Relaxed structures from a DFT study of interstitial Pd at the Frank partial of interstitial type in Si (Fd-3m)

They can include metastable forms and reference structures, such as a clean host or a free molecule. Learned potentials proposed many of the starting structures, and made any amorphous part.

The defect in the dipole's cell (PdSi624), relaxed in r2SCAN:
625
Lattice="20.0514 -20.3168 -0.0005 20.2121 20.3168 -0.0013 0 0 15.3992" pbc="T T T"
Si 25.355 -12.4 0.017
Si 18.648 -9.759 0.016
Si 14.117 -9.16 0.002
Si 20.896 -9.013 0.036
Si 14.135 -6.768 0.04
Si 25.543 6.838 0.01
Si 18.798 9.02 0.036
Si 21.045 9.775 0.014
Si 14.337 12.394 0.018
Si 25.369 -10.059 0.054
Si 27.654 -9.535 0.097
Si 27.651 -7.157 0.11
Si 20.92 -6.663 0.075
Si 29.923 -6.605 0.107
Si 23.199 -5.979 0.095
Si 16.37 -5.897 0.065
Si 29.944 -4.228 0.135
Si 23.241 -3.603 0.134
Si 16.384 -3.518 0.115
Si 11.801 -2.808 0.118
Si 18.663 -2.739 0.125
Si 21.031 2.751 0.119
Si 27.9 2.82 0.116
Si 23.304 3.536 0.103
Si 16.452 3.602 0.135
Si 23.324 5.922 0.058
Si 16.496 5.978 0.096
Si 9.777 6.557 0.129
Si 18.773 6.669 0.074
Si 12.043 7.135 0.116
Si 12.04 9.514 0.097
Si 14.323 10.051 0.056
Si 25.527 -2.904 0.16
Si 18.714 -0.366 0.189
Si 20.99 0.378 0.188
Si 14.166 2.891 0.164
Si 9.757 4.161 0.174
Si 25.509 -0.479 0.266
Si 14.177 0.471 0.277
Si 11.916 -0.294 0.424
Si 27.763 0.264 0.431
Si 8.3 -1.335 1.471
Si 31.365 1.364 1.457
Si 6.012 -1.132 1.597
Si 33.654 1.15 1.599
Si 35.827 -1.943 1.745
Si 33.713 -1.113 1.68
Si 5.953 1.128 1.653
Si 3.842 1.957 1.739
Si 37.81 1.98 1.733
Si 22.085 18.353 1.732
Si 19.745 -19.146 1.751
Si 17.557 -15.995 1.836
Si 6.385 -4.759 1.839
Si 8.504 -3.629 1.839
Si 31.183 3.678 1.84
Si 33.306 4.795 1.836
Si 22.128 16.013 1.834
Si 19.937 19.16 1.752
Si 24.116 -16.061 1.868
Si 19.752 -15.205 1.854
Si 26.441 -13.255 1.942
Si 13.085 -13.194 1.864
Si 19.75 -12.875 1.896
Si 15.268 -12.225 1.886
Si 21.984 -12.151 1.917
Si 15.275 -9.867 1.923
Si 10.81 -9.558 1.887
Si 17.503 -9.015 1.944
Si 10.855 -7.182 1.884
Si 33.331 -4.739 1.893
Si 35.623 -4.246 1.868
Si 26.67 3.714 1.938
Si 6.361 4.738 1.897
Si 26.692 6.122 1.93
Si 28.841 7.24 1.879
Si 22.193 9.039 1.941
Si 28.885 9.615 1.883
Si 24.418 9.904 1.918
Si 17.706 12.153 1.917
Si 24.428 12.259 1.884
Si 19.938 12.887 1.895
Si 26.613 13.233 1.863
Si 13.252 13.251 1.942
Si 19.935 15.218 1.853
Si 28.74 -10.449 2.027
Si 22.003 -9.819 1.958
Si 24.278 -9.2 1.982
Si 31.004 -7.514 2.032
Si 24.295 -6.841 2.016
Si 17.521 -6.654 1.986
Si 26.573 -6.237 2.04
Si 12.98 -6.025 1.968
Si 19.783 -5.882 2.004
Si 12.969 -3.59 2.033
Si 19.817 -3.517 2.046
Si 15.231 -2.735 2.047
Si 24.454 2.759 2.035
Si 19.882 3.531 2.042
Si 19.915 5.895 2.002
Si 13.109 6.202 2.044
Si 22.175 6.677 1.981
Si 15.389 6.824 2.018
Si 8.694 7.49 2.039
Si 15.411 9.186 1.982
Si 17.685 9.818 1.958
Si 10.957 10.428 2.026
Si 26.609 -3.841 2.069
Si 28.903 -3.285 2.079
Si 22.106 -2.789 2.064
Si 22.134 -0.408 2.121
Si 17.574 0.422 2.12
Si 17.595 2.798 2.063
Si 10.792 3.154 2.134
Si 13.071 3.796 2.079
Si 15.307 -0.34 2.174
Si 24.404 0.353 2.169
Si 28.814 -0.906 2.336
Si 10.878 0.718 2.424
Si 30.816 -0.016 3.227
Si 8.827 -0.066 3.334
Si 5.034 -1.922 3.543
Si 34.649 1.952 3.532
Si 32.53 -1.596 3.614
Si 2.878 -1.156 3.647
Si 36.802 1.172 3.646
Si 7.153 1.597 3.573
Si 20.756 -18.342 3.68
Si 36.835 -1.143 3.666
Si 2.842 1.156 3.663
Si 18.923 18.357 3.68
Si 20.829 -16.001 3.774
Si 23.045 -15.265 3.796
Si 16.464 -15.226 3.767
Si 23.076 -12.952 3.84
Si 16.429 -12.904 3.808
Si 18.642 -12.1 3.825
Si 11.969 -10.189 3.816
Si 9.708 -6.532 3.801
Si 5.181 -4.21 3.755
Si 9.728 -4.143 3.787
Si 32.248 -3.889 3.817
Si 7.444 3.881 3.818
Si 34.505 4.24 3.755
Si 29.984 4.319 3.777
Si 30.024 6.674 3.809
Si 32.156 7.779 3.795
Si 25.575 9.202 3.848
Si 27.739 10.264 3.814
Si 21.05 12.116 3.824
Si 27.784 12.626 3.793
Si 23.26 12.93 3.806
Si 16.615 12.956 3.839
Si 23.224 15.25 3.765
Si 16.644 15.27 3.795
Si 18.858 16.014 3.773
Si 25.355 -12.399 3.868
Si 25.37 -10.058 3.905
Si 18.646 -9.76 3.867
Si 27.656 -9.533 3.95
Si 14.128 -9.143 3.852
Si 20.894 -9.016 3.887
Si 14.14 -6.757 3.891
Si 20.918 -6.666 3.926
Si 23.196 -5.987 3.946
Si 16.374 -5.891 3.915
Si 27.805 3.266 3.917
Si 23.324 5.924 3.91
Si 16.496 5.978 3.946
Si 18.774 6.67 3.924
Si 25.553 6.813 3.884
Si 18.798 9.021 3.886
Si 12.041 9.513 3.948
Si 21.045 9.775 3.864
Si 14.323 10.05 3.905
Si 14.338 12.393 3.867
Si 27.652 -7.154 3.964
Si 29.923 -6.591 3.976
Si 29.94 -4.205 4.015
Si 23.24 -3.614 3.984
Si 16.387 -3.514 3.965
Si 25.525 -2.918 4.007
Si 11.801 -2.809 3.968
Si 18.665 -2.736 3.975
Si 18.715 -0.364 4.038
Si 20.991 0.38 4.036
Si 21.034 2.753 3.971
Si 14.166 2.892 4.014
Si 23.307 3.543 3.957
Si 16.452 3.603 3.986
Si 9.758 4.161 4.024
Si 9.777 6.556 3.979
Si 12.043 7.134 3.966
Si 25.519 -0.498 4.12
Si 14.177 0.472 4.127
Pd 29.434 1.669 4.246
Si 11.916 -0.294 4.274
Si 27.837 -0.052 4.29
Si 8.299 -1.335 5.321
Si 6.011 -1.133 5.446
Si 33.72 1.138 5.444
Si 33.736 -1.124 5.536
Si 5.952 1.128 5.503
Si 31.456 1.377 5.47
Si 19.742 -19.146 5.6
Si 35.846 -1.953 5.594
Si 3.842 1.957 5.588
Si 37.807 1.98 5.584
Si 22.084 18.354 5.581
Si 19.936 19.16 5.6
Si 24.116 -16.061 5.718
Si 17.558 -15.995 5.686
Si 19.753 -15.204 5.704
Si 13.09 -13.182 5.721
Si 19.752 -12.874 5.747
Si 15.272 -12.219 5.74
Si 10.811 -9.558 5.743
Si 10.856 -7.182 5.738
Si 6.385 -4.759 5.689
Si 33.333 -4.744 5.745
Si 35.627 -4.253 5.719
Si 8.504 -3.629 5.689
Si 31.192 3.699 5.709
Si 6.361 4.737 5.747
Si 33.316 4.812 5.692
Si 28.836 7.248 5.748
Si 28.883 9.62 5.745
Si 24.428 12.259 5.735
Si 19.938 12.886 5.745
Si 26.612 13.233 5.714
Si 19.935 15.218 5.702
Si 22.128 16.013 5.684
Si 26.441 -13.255 5.792
Si 21.986 -12.148 5.768
Si 15.277 -9.863 5.776
Si 22.007 -9.814 5.809
Si 24.283 -9.192 5.833
Si 17.505 -9.013 5.796
Si 17.522 -6.652 5.837
Si 12.98 -6.024 5.82
Si 26.693 6.119 5.841
Si 22.175 6.677 5.834
Si 22.193 9.039 5.793
Si 15.411 9.187 5.832
Si 17.685 9.818 5.808
Si 24.418 9.905 5.773
Si 17.706 12.154 5.767
Si 13.254 13.247 5.793
Si 28.741 -10.449 5.878
Si 31.006 -7.516 5.888
Si 24.304 -6.831 5.868
Si 26.585 -6.22 5.893
Si 19.784 -5.88 5.855
Si 26.622 -3.817 5.929
Si 12.969 -3.59 5.884
Si 19.818 -3.516 5.895
Si 22.107 -2.787 5.911
Si 15.231 -2.734 5.897
Si 17.596 2.798 5.913
Si 24.455 2.764 5.892
Si 19.883 3.532 5.894
Si 26.675 3.705 5.916
Si 13.072 3.796 5.93
Si 19.915 5.895 5.853
Si 13.11 6.202 5.894
Si 15.389 6.824 5.868
Si 8.694 7.49 5.889
Si 10.958 10.427 5.878
Si 28.92 -3.252 6.012
Si 22.137 -0.407 5.965
Si 15.307 -0.34 6.024
Si 17.574 0.422 5.97
Si 24.407 0.359 6.015
Si 10.792 3.154 5.984
Si 28.838 -0.86 6.334
Si 10.878 0.718 6.274
Si 8.826 -0.066 7.184
Si 30.871 0.029 7.245
Si 5.032 -1.921 7.393
Si 7.152 1.597 7.423
Si 34.66 1.944 7.403
Si 20.756 -18.342 7.529
Si 32.557 -1.607 7.466
Si 2.877 -1.155 7.496
Si 36.842 -1.144 7.518
Si 2.842 1.157 7.512
Si 36.812 1.17 7.504
Si 18.928 18.355 7.532
Si 20.829 -16.001 7.624
Si 23.046 -15.264 7.646
Si 16.467 -15.225 7.618
Si 5.18 -4.21 7.605
Si 9.727 -4.141 7.638
Si 29.956 4.196 7.641
Si 34.51 4.235 7.605
Si 32.124 7.733 7.648
Si 27.782 12.632 7.647
Si 23.224 15.249 7.615
Si 16.645 15.269 7.647
Si 18.859 16.013 7.624
Si 23.077 -12.951 7.69
Si 16.433 -12.903 7.66
Si 25.357 -12.398 7.718
Si 18.645 -12.098 7.677
Si 11.956 -10.221 7.668
Si 18.65 -9.757 7.717
Si 14.118 -9.158 7.704
Si 20.898 -9.011 7.737
Si 14.135 -6.767 7.742
Si 9.707 -6.529 7.654
Si 32.257 -3.894 7.673
Si 7.444 3.881 7.668
Si 29.984 6.582 7.66
Si 18.798 9.021 7.736
Si 25.569 9.218 7.712
Si 21.045 9.775 7.715
Si 27.736 10.272 7.671
Si 21.05 12.116 7.674
Si 14.338 12.393 7.72
Si 23.26 12.929 7.657
Si 16.616 12.955 7.69
Si 25.372 -10.056 7.756
Si 27.657 -9.53 7.8
Si 27.657 -7.15 7.816
Si 20.923 -6.66 7.776
Si 29.93 -6.601 7.84
Si 23.202 -5.974 7.795
Si 16.37 -5.896 7.765
Si 23.246 -3.598 7.834
Si 16.385 -3.517 7.815
Si 11.801 -2.808 7.819
Si 18.664 -2.738 7.824
Si 21.033 2.753 7.824
Si 27.898 2.834 7.785
Si 23.307 3.538 7.814
Si 16.452 3.603 7.836
Si 23.325 5.923 7.764
Si 16.496 5.978 7.796
Si 9.777 6.556 7.829
Si 18.774 6.67 7.775
Si 25.545 6.837 7.758
Si 12.043 7.134 7.816
Si 12.041 9.513 7.8
Si 14.324 10.05 7.756
Si 29.954 -4.221 7.895
Si 25.533 -2.892 7.858
Si 18.716 -0.365 7.886
Si 20.992 0.379 7.883
Si 14.166 2.891 7.863
Si 9.757 4.161 7.874
Si 25.524 -0.468 7.968
Si 14.177 0.471 7.976
Si 11.916 -0.294 8.123
Si 27.788 0.285 8.108
Si 8.298 -1.334 9.171
Si 31.386 1.339 9.197
Si 6.01 -1.132 9.296
Si 33.676 1.144 9.302
Si 33.751 -1.117 9.387
Si 5.951 1.129 9.352
Si 3.841 1.957 9.438
Si 37.815 1.981 9.437
Si 22.085 18.355 9.432
Si 19.748 -19.145 9.452
Si 17.561 -15.994 9.537
Si 6.384 -4.756 9.541
Si 8.503 -3.628 9.54
Si 35.857 -1.95 9.45
Si 31.182 3.646 9.531
Si 33.302 4.782 9.538
Si 22.127 16.016 9.533
Si 19.938 19.161 9.453
Si 24.116 -16.061 9.568
Si 19.755 -15.203 9.554
Si 26.442 -13.255 9.642
Si 13.079 -13.206 9.567
Si 19.755 -12.872 9.597
Si 15.263 -12.23 9.588
Si 21.989 -12.145 9.618
Si 15.273 -9.872 9.624
Si 10.808 -9.565 9.591
Si 17.502 -9.017 9.645
Si 10.856 -7.187 9.587
Si 33.337 -4.743 9.6
Si 35.63 -4.251 9.571
Si 6.361 4.738 9.596
Si 28.833 7.23 9.59
Si 22.192 9.038 9.644
Si 28.883 9.607 9.592
Si 24.413 9.912 9.631
Si 17.706 12.153 9.617
Si 24.425 12.265 9.59
Si 19.938 12.887 9.595
Si 13.256 13.248 9.646
Si 26.61 13.237 9.567
Si 19.936 15.218 9.553
Si 28.742 -10.448 9.728
Si 22.011 -9.81 9.659
Si 24.287 -9.185 9.682
Si 31.009 -7.519 9.747
Si 24.309 -6.822 9.717
Si 17.52 -6.656 9.686
Si 26.59 -6.207 9.741
Si 12.978 -6.027 9.67
Si 19.782 -5.882 9.704
Si 12.968 -3.592 9.733
Si 19.815 -3.518 9.745
Si 15.23 -2.736 9.747
Si 24.471 2.75 9.739
Si 19.881 3.53 9.745
Si 26.732 3.61 9.713
Si 19.914 5.895 9.704
Si 26.717 6.056 9.662
Si 13.11 6.199 9.743
Si 22.174 6.675 9.685
Si 15.388 6.823 9.718
Si 8.694 7.49 9.739
Si 15.411 9.186 9.683
Si 17.684 9.818 9.658
Si 10.96 10.424 9.733
Si 26.627 -3.798 9.775
Si 28.907 -3.162 9.827
Si 22.103 -2.789 9.761
Si 22.129 -0.411 9.817
Si 17.573 0.421 9.819
Si 17.595 2.797 9.764
Si 10.792 3.154 9.833
Si 13.071 3.794 9.779
Si 15.307 -0.341 9.873
Si 24.395 0.352 9.865
Si 28.819 -0.714 10.12
Si 10.878 0.718 10.124
Si 8.826 -0.065 11.033
Si 30.861 0.074 11.053
Si 5.032 -1.919 11.244
Si 34.652 1.939 11.249
Si 32.536 -1.589 11.298
Si 2.877 -1.154 11.348
Si 36.807 1.171 11.35
Si 7.152 1.597 11.272
Si 20.758 -18.341 11.382
Si 36.846 -1.143 11.374
Si 2.843 1.157 11.364
Si 18.931 18.355 11.386
Si 20.831 -16 11.474
Si 23.047 -15.263 11.496
Si 16.463 -15.227 11.466
Si 16.43 -12.905 11.508
Si 23.079 -12.95 11.539
Si 18.643 -12.099 11.525
Si 11.955 -10.228 11.515
Si 9.707 -6.533 11.501
Si 5.179 -4.206 11.456
Si 9.727 -4.144 11.487
Si 32.251 -3.878 11.518
Si 7.444 3.881 11.518
Si 29.964 4.17 11.48
Si 34.507 4.23 11.454
Si 29.985 6.563 11.499
Si 32.121 7.724 11.494
Si 25.578 9.189 11.549
Si 27.737 10.262 11.516
Si 21.048 12.117 11.524
Si 27.783 12.625 11.494
Si 23.255 12.939 11.506
Si 16.617 12.956 11.541
Si 16.647 15.269 11.498
Si 23.221 15.257 11.465
Si 18.861 16.013 11.475
Si 25.358 -12.395 11.567
Si 25.373 -10.052 11.605
Si 18.649 -9.758 11.566
Si 27.659 -9.527 11.648
Si 14.116 -9.162 11.552
Si 20.898 -9.011 11.586
Si 14.134 -6.77 11.59
Si 20.923 -6.66 11.625
Si 23.202 -5.973 11.645
Si 16.369 -5.898 11.614
Si 23.328 5.915 11.611
Si 16.494 5.977 11.646
Si 18.771 6.67 11.624
Si 25.562 6.792 11.586
Si 18.796 9.021 11.586
Si 12.044 9.505 11.648
Si 21.042 9.776 11.564
Si 14.324 10.049 11.606
Si 14.34 12.392 11.571
Si 27.656 -7.145 11.662
Si 29.921 -6.568 11.675
Si 29.939 -4.168 11.718
Si 23.246 -3.597 11.683
Si 16.384 -3.519 11.664
Si 25.532 -2.889 11.709
Si 11.801 -2.81 11.668
Si 18.662 -2.739 11.674
Si 18.712 -0.367 11.736
Si 20.987 0.377 11.734
Si 21.038 2.75 11.671
Si 27.893 2.828 11.655
Si 14.165 2.891 11.713
Si 23.317 3.532 11.659
Si 16.45 3.602 11.685
Si 9.757 4.16 11.724
Si 9.778 6.555 11.678
Si 12.044 7.128 11.665
Si 25.519 -0.465 11.819
Si 14.177 0.471 11.826
Si 11.916 -0.295 11.973
Si 27.778 0.302 11.967
Si 8.299 -1.334 13.02
Si 31.387 1.357 13.019
Si 6.011 -1.132 13.146
Si 33.728 -1.114 13.231
Si 5.953 1.129 13.203
Si 33.674 1.149 13.153
Si 19.743 -19.145 13.302
Si 35.838 -1.946 13.295
Si 3.843 1.957 13.288
Si 37.808 1.981 13.286
Si 22.085 18.356 13.285
Si 19.938 19.162 13.306
Si 24.117 -16.061 13.418
Si 17.559 -15.994 13.385
Si 19.754 -15.203 13.403
Si 13.08 -13.204 13.415
Si 19.753 -12.872 13.445
Si 15.263 -12.229 13.436
Si 10.809 -9.568 13.438
Si 10.856 -7.189 13.435
Si 6.384 -4.756 13.388
Si 33.333 -4.737 13.445
Si 35.626 -4.248 13.418
Si 8.503 -3.627 13.388
Si 31.186 3.654 13.383
Si 6.361 4.737 13.446
Si 33.305 4.786 13.388
Si 28.838 7.221 13.434
Si 28.886 9.601 13.436
Si 24.425 12.265 13.428
Si 19.938 12.887 13.446
Si 26.61 13.237 13.412
Si 19.935 15.218 13.404
Si 22.127 16.016 13.386
Si 26.442 -13.255 13.491
Si 21.988 -12.146 13.467
Si 15.273 -9.872 13.473
Si 22.01 -9.811 13.508
Si 24.285 -9.187 13.531
Si 17.501 -9.018 13.494
Si 17.519 -6.656 13.535
Si 12.978 -6.028 13.518
Si 26.718 6.054 13.516
Si 22.174 6.674 13.529
Si 22.191 9.038 13.49
Si 15.411 9.186 13.533
Si 17.684 9.818 13.509
Si 24.413 9.912 13.46
Si 17.706 12.154 13.469
Si 13.254 13.252 13.492
Si 28.741 -10.45 13.575
Si 31.007 -7.52 13.573
Si 24.307 -6.824 13.566
Si 26.588 -6.21 13.59
Si 19.781 -5.883 13.553
Si 26.625 -3.802 13.623
Si 12.969 -3.592 13.583
Si 19.814 -3.52 13.594
Si 22.101 -2.791 13.611
Si 15.23 -2.736 13.597
Si 24.469 2.747 13.592
Si 17.594 2.797 13.611
Si 19.881 3.53 13.59
Si 26.731 3.606 13.577
Si 13.071 3.795 13.63
Si 19.914 5.894 13.551
Si 13.11 6.199 13.594
Si 15.388 6.823 13.568
Si 8.694 7.49 13.588
Si 10.959 10.423 13.571
Si 28.904 -3.162 13.676
Si 22.124 -0.413 13.666
Si 15.307 -0.342 13.724
Si 24.388 0.348 13.716
Si 17.573 0.421 13.67
Si 10.792 3.154 13.683
Si 28.808 -0.715 13.968
Si 10.879 0.718 13.973
Si 8.827 -0.066 14.883
Si 30.853 0.091 14.874
Si 5.035 -1.921 15.094
Si 32.515 -1.585 15.146
Si 7.153 1.597 15.123
Si 34.645 1.943 15.101
Si 20.757 -18.342 15.23
Si 2.88 -1.154 15.199
Si 36.833 -1.143 15.22
Si 2.843 1.158 15.213
Si 36.8 1.171 15.2
Si 18.921 18.357 15.234
Si 20.828 -16.001 15.324
Si 23.045 -15.265 15.345
Si 16.465 -15.226 15.315
Si 9.707 -6.53 15.348
Si 5.181 -4.209 15.305
Si 9.728 -4.142 15.335
Si 29.965 4.176 15.33
Si 34.509 4.235 15.304
Si 29.989 6.569 15.348
Si 32.124 7.729 15.342
Si 27.783 12.629 15.34
Si 23.224 15.249 15.314
Si 16.643 15.272 15.347
Si 18.858 16.014 15.324
Si 23.076 -12.953 15.389
Si 16.431 -12.904 15.356
Si 18.643 -12.099 15.374
Si 11.956 -10.224 15.364
Si 32.248 -3.881 15.364
Si 7.445 3.881 15.368
Si 25.569 9.218 15.383
Si 27.738 10.268 15.358
Si 21.05 12.116 15.373
Si 23.261 12.929 15.354
Si 16.614 12.958 15.39
